{"compound": "triclinic Ca3Y2Mn4O11", "space_group": "No. 1", "method": "r²SCAN+U", "density [g/cm³]": 4.20, "energy above competing phases [meV/atom]": 104}
{"compound": "cubic Mn3GaC", "space_group": "No. 221", "method": "r2SCAN", "density [g/cm³]": 6.50, "energy above competing phases [meV/atom]": -10, "cohesive energy [eV/atom]": 4.19, "states at Fermi level [per eV per atom]": 0.46}
{"compound": "monoclinic KNi2GeP", "space_group": "No. 8", "method": "r2SCAN", "density [g/cm³]": 4.32, "energy above competing phases [meV/atom]": 30, "cohesive energy [eV/atom]": 3.90, "states at Fermi level [per eV per atom]": 0.36}
{"compound": "BaHgIn", "space_group": "Imm2", "method": "r2SCAN", "density [g/cm³]": 7.81, "cohesive energy [eV/atom]": 2.26, "states at Fermi level [per eV per atom]": 0.427}
{"compound": "AuAlS2", "space_group": "P3221", "method": "r²SCAN+rVV10", "density [g/cm³]": 5.83, "energy above competing phases [meV/atom]": 82, "cohesive energy [eV/atom]": 4.19}
{"compound": "rhombohedral Al2GeAs2Te", "space_group": "No. 160", "method": "r2SCAN", "density [g/cm³]": 4.56, "energy above competing phases [meV/atom]": 131, "cohesive energy [eV/atom]": 3.50}
{"compound": "Cs3Al4Rh2F21", "space_group": "Cmcm", "method": "r²SCAN+rVV10", "density [g/cm³]": 4.23, "energy above competing phases [meV/atom]": 39, "cohesive energy [eV/atom]": 4.78}
{"compound": "rhombohedral Cu2Mg2S3", "space_group": "No. 166", "method": "r2SCAN", "density [g/cm³]": 4.03, "energy above competing phases [meV/atom]": 45, "cohesive energy [eV/atom]": 3.87}
{"compound": "rhombohedral Y2AgF7", "space_group": "No. 166", "method": "r2SCAN", "density [g/cm³]": 4.76, "energy above competing phases [meV/atom]": 64, "cohesive energy [eV/atom]": 5.49}
{"compound": "tetragonal Ni2CuGa4", "space_group": "No. 123", "method": "r2SCAN", "density [g/cm³]": 8.15, "energy above competing phases [meV/atom]": 107, "cohesive energy [eV/atom]": 3.74, "states at Fermi level [per eV per atom]": 0.32}
{"compound": "cubic ZrCo4Al", "space_group": "No. 216", "method": "r2SCAN", "density [g/cm³]": 7.52, "energy above competing phases [meV/atom]": 79, "cohesive energy [eV/atom]": 4.96, "states at Fermi level [per eV per atom]": 1.18}
{"compound": "Ni6Si2As", "space_group": "P-62m", "method": "PBE", "density [g/cm³]": 7.74, "energy above competing phases [meV/atom]": 25, "cohesive energy [eV/atom]": 4.94, "states at Fermi level [per eV per atom]": 0.31}
{"compound": "CsRbFe2Te4", "space_group": "C2", "method": "r²SCAN+rVV10", "density [g/cm³]": 4.81, "energy above competing phases [meV/atom]": 0, "cohesive energy [eV/atom]": 3.33}
{"compound": "orthorhombic BaSm2ZnO5", "space_group": "No. 62", "method": "HSE06", "density [g/cm³]": 7.38, "energy above competing phases [meV/atom]": 6}
{"compound": "orthorhombic SrZnSb2", "space_group": "No. 62", "method": "PBE", "density [g/cm³]": 5.78, "energy above competing phases [meV/atom]": -9, "cohesive energy [eV/atom]": 2.59, "states at Fermi level [per eV per atom]": 0.08}
{"compound": "rhombohedral Sr2ZnSi", "space_group": "No. 160", "method": "r2SCAN", "density [g/cm³]": 3.42, "cohesive energy [eV/atom]": 2.83, "states at Fermi level [per eV per atom]": 0.30}